According to PET-OMat-S (machine-learned potential), ZrSi2N4 (Pm) (-3.6% uniaxial strain along [010]) has a V/N of 12.1 A^3/atom.